First-principles data

* polar orthorhombic (Pca21) HfO2 with Y on 6.25% of the cation sites and V on 6.25% of the cation sites, stress-free, one quasi-random Hf28Y2V2O64 cell, uniform polarization reversal with oxygen crossing the cation planes, through Pbcm: r2SCAN+rVV10 (remark: this method missed its lab check; real films switch at far lower fields) intrinsic coercive field from max. dE/dP along the path, forward switching 14.4 MV/cm, intrinsic Ec from the steepest slope of the path (backward) 12.9 MV/cm
* w-GaN:Lu with Lu at 33.3% of cation sites, film orientation (0001), biaxial strain +3%, one Ga₃₂Lu₁₆N₄₈ SQS, switching path: uniform, via layered hexagonal: r²SCAN (remark: the same calculation in r2SCAN+rVV10 missed its lab check; real films switch at far lower fields) intrinsic coercive field from max. dE/dP along the path, forward switching 20.0 MV/cm, intrinsic Ec from the steepest slope of the path (backward) 20.0 MV/cm
* polar orthorhombic (Pca21) ZrO₂ with Y on 12.5% of the cation sites and W on 6.25% of the cation sites, all stresses relaxed to zero, one SQS model Zr₂₆Y₄W₂O₆₄, homogeneous (not domain-wall) switching with polar and spacer layers swapped: GGA-PBEsol (remark: the same calculation in r2SCAN+rVV10 missed its lab check; real films switch at far lower fields) intrinsic coercive field from max. dE/dP along the path, forward switching 9.2 MV/cm, intrinsic Ec from the steepest slope of the path (backward) 6.7 MV/cm
* polar orthorhombic (Pca21) ZrO₂ with Mg on 3.12% of the cation sites and W on 3.12% of the cation sites, 0 GPa, one Zr₃₀MgWO₆₄ quasirandom supercell, spatially uniform +P to −P switching, tetragonal pathway: DFT-LDA (remark: the same calculation in r2SCAN+rVV10 missed its lab check; real films switch at far lower fields) intrinsic coercive field from max. dE/dP along the path, forward switching 9.6 MV/cm, intrinsic Ec from the steepest slope of the path (backward) 9.7 MV/cm